Q: What does HSEsol give for Sn9Si7 (P3m1) (at 6 GPa)?
A: The near-Fermi-level density of states (DOS, window half-width ≈ 0.4 eV) is 0.108 states/eV per atom.